| Crystal | Space group | Case | Theory | Remark | Result | observed |
|---|---|---|---|---|---|---|
| β-Ge3N4 | P63/m | - | PET-MAD-S 1.6+D3(BJ) (machine-learned potential) | - | formation energy -0.24 eV atom⁻¹ | Ge3N4 (phase not stated): formation enthalpy -15.7 kcal/mol (298 K) |
| CaO$_{6}$SrTi$_{2}$ | Cmmm | constrained to the SrCaZr$_{2}$O$_{6}$ lattice | r2SCAN+D3(BJ)-ATM | - | hole eff. mass (directional harmonic avg.) 1.290 m_0 | - |
| InAlSe3 | R32 | - | MACE-MPA-0 (machine-learned potential) | without LO-TO splitting | top zone-centre optical mode 252 cm-1 | - |
| tetragonal OPd | P4$_{2}$/mmc | - | PBEsol | - | lowest optical phonon frequency at Γ (imaginary shown as negative) 157.0 cm-1 | - |